First-principles data

| formula | space group | system | functional | remark | result |
|---|---|---|---|---|---|
| gas-phase reaction [Al(NHMe)3]2 → 2 Al(NHMe)3 | - | - | ωB97M(2)//PBE0-D3(BJ) | not checked against measurements | enthalpy of dissociation at 298 K 219.6 kJ mol⁻¹ |
| ZnTe | F-43m | slip by 1/2[1-10] on the (111) plane, shuffle set, p = 2×10²⁰ cm⁻³ | PBEsol on r2SCAN geometries | not checked against measurements | unstable SFE with out-of-plane relaxation only 714 mJ/m² |
| vanadium on Zr's site in free-standing monolayer 1T-ZrSe2 | - | - | rev-vdW-DF2 | a shallow level, mostly set by the cell's size; depends on the cell's size; such values missed their lab check | charge-state transition level (0/1-) referenced to the VBM 0.27 eV; charge-state transition level (0/1-) under the CBM 0.19 eV; defect level ε(0/-1) with respect to the vacuum level -5.49 eV |
| (001) face of bare monoclinic WO3 | - | ordered monolayer of the carboxylic acid C9H18O2 (R-COOH → RCOO* + H*, R = octyl, H* on a surface anion), 1-molecule cell, 1.84 molecules/nm² | rev-vdW-DF2 | not checked against measurements; protons moved, so the layer isn't quite the equation's product | per-molecule reaction energy ΔEr (from the uncoated surface and gaseous reactant, ΔEr < 0 favorable) -1.79 eV; area-normalized reaction energy with respect to the uncoated substrate and the vapor (negative values favorable) -3.3 eV/nm² |
| GaN | P6_3mc | Ga-site Ni at a c-type TSD, pure screw, b = [0001] along its own line, minimum-energy core found, single defect in a cell 10.4 Å long along the line | dielectric-dependent r2SCAN hybrid on r2SCAN geometries | the same calculation in r2SCAN missed its lab check in Si | segregation energy to the dislocation for charge state 0, sign chosen so that positive means attraction 2.28 eV |
| wurtzite ZnO | P63mc | Pd on Zn's site, net spin 2 μB at charge +2 and 3 μB at charge +1 | DFT-HSE06 | a lower electronic state was found; one vibration describes it poorly; from an extrapolated curve; such values missed their lab check | HR factor, q = +2, starting at the q = +1 geometry 34 |
| CaF2 | Fm-3m | fluorite-type structure, in tension along [100], other stresses relaxed | DFT-PBEsol | past the first instability in r2SCAN | Cauchy stress at 12.5% tensile strain 16.5 GPa; Cauchy stress at 15% tensile strain 19.4 GPa; Cauchy stress at 17.5% tensile strain 22.2 GPa; Cauchy stress at 20% tensile strain 24.8 GPa; Cauchy stress at 22.5% tensile strain 27.3 GPa; Cauchy stress at 25% tensile strain 29.5 GPa |
| ferroelectric o-phase (Pca21) ZrO2 (111) layer between two grounded W-terminated WN (0001) contacts | - | 6 cation monolayers, single-domain state, abrupt contacts to NiAs-type WN strained onto the film, P defined relative to centrosymmetric cubic fluorite | TASK on r2SCAN+rVV10 geometries | the same calculation in HSE06 missed its lab check | electron injection barrier at the electrode from which the polarization points away 1.51 eV; electron SBH at the interface on the head side of the polarization vector 2.17 eV; p-type Schottky barrier with polarisation pointing away from the interface 3.57 eV; Φp (P pointing toward the interface) 2.91 eV |